Simulation summary

At the PET-MAD, anharmonic (SCPH), on a structure that the potential relaxed and DFT didn't level, CsAlSiO4 (F-43m, no. 216) (temperature: 300) shows a lowest static mode wavenumber in the superlattice at 300 K from SCPH using a machine-learned force field of 60 1/cm, a static frequency of the softest cell-doubling mode at 300 K (SCPH, machine-learned potential) of 60 1/cm, a σ^A(300 K) from SCPH using an ML potential of 0.19, a MLIP-based SCPH lattice vibrational free energy at 300 K of 51.6 meV atom⁻¹ and a lowest temperature of dynamical stability from SCPH with an MLIP of 0.0 K.
At the r2SCAN level, ReAlSi (Imm2) shows a crystallographic density Dx of 9.94 g/cm³, an energy relative to the most stable decomposition products of 25 meV atom⁻¹ and a cohesive energy Ec of 5.71 eV/atom.
At the HSE06 level, Ti(SeO3)2 (P-3, no. 147) shows a computed minimum direct band gap of 4.09 eV.
At the r2SCAN level, Na2Ra (Fd-3m, no. 227) (remark: the magnetic order is undecided) shows a magnetic moment per atom of 0.0 μB per atom.